First-principles data

We ran r2SCAN on Al₃Fe₂ [P3̄m1] and found that its volume is 15 Å³/atom.